Calculations on In substituting for Hf in HfTe2 (space group P-3m1) (1 in 9) with PBE+D3(BJ) yield a lattice parameter along the a axis of 3.924 Å, a c-axis lattice parameter of 6.527 Å, an average nearest-neighbor distance at the 6-coordinate dopant site of 2.958 Å and a ΔV/V (per-atom volumes) of 1.867 %.
With DFT (PBEsol), we obtain for Pb_{Cu} in stannite CZGeSe (space group I-42m, no. 121) (1-in-8 replacement) a lattice parameter along the a axis of 5.651 Å, a c-axis lattice parameter of 11.31 Å, an average nearest-neighbor distance at the 4-coordinate dopant site of 2.842 Å and a ΔV/V (per-atom volumes) of 5.214 %.
Calculations on Ga_{Ni} (site 1 of 2) in PtNi3Al4 (space group P4/mmm, no. 123) (1-in-12 replacement) with DFT (PBE) yield a lattice parameter along the a axis of 2.932 Å, a c-axis lattice parameter of 12.14 Å, an average nearest-neighbor distance at the 8-coordinate dopant site of 2.638 Å and a ΔV/V (per-atom volumes) of 2.128 %.
With DFT (r2SCAN), we obtain for In substituting for Cd in Y2CdS4 (space group I41/amd) (1 in 4) a lattice parameter along the a axis of 7.967 Å, a c-axis lattice parameter of 11.24 Å, an average nearest-neighbor distance at the 4-coordinate dopant site of 2.583 Å and a ΔV/V (per-atom volumes) of 0.264 %.
Calculations on Hf_{Zr} (site 3 of 3) in Zr5C2N3 (space group R-3m, no. 166) (20% Hf-doped) with DFT (PBEsol) yield a lattice parameter along the a axis of 3.248 Å, a c-axis lattice parameter of 39.77 Å, an average nearest-neighbor distance at the 6-coordinate dopant site of 2.241 Å and a ΔV/V (per-atom volumes) of -0.740 %.
Calculations on PtCuAl3 (space group P-3m1) with DFT (PBE) yield a lattice parameter along the a axis of 4.240 Å and a c-axis lattice parameter of 10.13 Å.
Calculations on Si_{Ga} in GaAlP2 (space group P-4m2, no. 115) (1-in-8 replacement) with DFT (PBEsol) yield a lattice parameter along the a axis of 3.831 Å, a c-axis lattice parameter of 5.478 Å, an average nearest-neighbor distance at the 4-coordinate dopant site of 2.283 Å and a ΔV/V (per-atom volumes) of -0.919 %.
With DFT (r2SCAN), we obtain for Mo_{Ta} in Ta2Nb3N5 (space group P-6m2, no. 187) (1-in-8 replacement) a lattice parameter along the a axis of 2.943 Å, a c-axis lattice parameter of 14.38 Å, an average nearest-neighbor distance at the 6-coordinate dopant site of 2.209 Å and a ΔV/V (per-atom volumes) of -0.372 %.
Calculations on SnSi3O8 (space group C2, no. 5) with DFT (PBEsol) yield a lattice parameter along the a axis of 7.218 Å, a lattice parameter b of 7.178 Å and a c-axis lattice parameter of 7.235 Å.
Calculations on P_{N} in gallium mononitride (1-in-18 replacement) with DFT (PBE) yield a lattice parameter along the a axis of 3.258 Å, a c-axis lattice parameter of 5.315 Å, an average nearest-neighbor distance at the 4-coordinate dopant site of 2.232 Å and a ΔV/V (per-atom volumes) of 3.588 %.
With DFT (r2SCAN), we obtain for Ti_{V} (6-fold site) in V2AlO4 (space group Imma, no. 74) (1-in-8 replacement) a lattice parameter along the a axis of 5.808 Å, a lattice parameter b of 5.761 Å, a c-axis lattice parameter of 8.654 Å, an average nearest-neighbor distance at the 6-coordinate dopant site of 2.042 Å and a ΔV/V (per-atom volumes) of 0.615 %.
Calculations on NiAgIn4 (space group I422, no. 97) with DFT (PBE) yield a lattice parameter along the a axis of 6.768 Å, a c-axis lattice parameter of 5.493 Å, a density of 8.260 g/cm^3, a mean distance to the closest neighbouring atom of 2.841 Å and a minimum distance between any two atoms of 2.746 Å.
With PBE+D3(BJ), we obtain for Si_{As} in AlAsS2Se2 (space group P-4, no. 81) (1-in-4 replacement) a lattice parameter along the a axis of 6.047 Å, a c-axis lattice parameter of 8.296 Å, an average nearest-neighbor distance at the 4-coordinate dopant site of 2.226 Å and a ΔV/V (per-atom volumes) of -2.808 %.
Calculations on InGaO3 (space group R32) with DFT (PBEsol) yield a lattice parameter along the a axis of 5.284 Å and a c-axis lattice parameter of 13.91 Å.
With DFT (PBEsol), we obtain for Mo_{W} in TiWN (space group P3m1, no. 156) (1-in-9 replacement) a lattice parameter along the a axis of 2.981 Å, a c-axis lattice parameter of 4.649 Å, an average nearest-neighbor distance at the 3-coordinate dopant site of 2.109 Å and a ΔV/V (per-atom volumes) of 0.035 %.
Calculations on Hg substituting for Sc in GaScCu2O4 (space group P-3m1) (1 in 4) with DFT (PBE) yield a lattice parameter along the a axis of 3.161 Å, a c-axis lattice parameter of 11.64 Å, an average nearest-neighbor distance at the 6-coordinate dopant site of 2.313 Å and a ΔV/V (per-atom volumes) of 2.412 %.